{"formula": "VTe₂ (vanadium(IV) telluride)", "sg": "P6̄m2", "case": "+2% biaxial strain in the (0001) plane", "xc": "rVV10", "largest single-site spin moment (m_max) [μB]": 1.071, "ΔE vs. the undeformed cell [meV/atom]": 6.251, "⟨σ∥⟩ (tension positive) [GPa]": 1.801}
{"formula": "IrC", "sg": "P6₃/mmc", "case": "on the lattice of IrB", "xc": "PBEsol", "remark": "doubtful", "mean carrier speed at the Fermi energy [10⁵ m/s]": 3.315}